CoPS (space group #31) by r2SCAN+rVV10 -> formation enthalpy -0.69 eV atom⁻¹
Cu₂In₂SSe₃ (space group #5) by r2SCAN meta-GGA -> formation enthalpy -0.58 eV atom⁻¹
TiW2NbSe8 (space group P-6m2) by HSE06 hybrid DFT (remark: doubtful: it includes the strain energy of another functional's geometry) -> formation enthalpy -0.83 eV atom⁻¹
In₂S₃ (space group #11) by HSE06 hybrid DFT (remark: doubtful: it includes the strain energy of another functional's geometry) -> formation enthalpy -0.64 eV atom⁻¹; vs experiment: In2S3 (I41/amd): formation enthalpy = -356 kJ/mol
Mo₂S₈SnV (space group #44) by DFT-LDA (remark: doubtful: it includes the strain energy of another functional's geometry) -> formation enthalpy -0.75 eV atom⁻¹
Ag₆Cu (space group #166) by PET-MAD-S 1.6 (machine-learned potential) -> formation enthalpy 0.05 eV atom⁻¹
K4Ca4AsP3 (space group I4mm) by DFT (PBEsol) -> formation enthalpy -0.81 eV atom⁻¹
TiV2N (space group P4/nmm) by r2SCAN-L (remark: doubtful: it includes the strain energy of another functional's geometry) -> formation enthalpy -0.96 eV atom⁻¹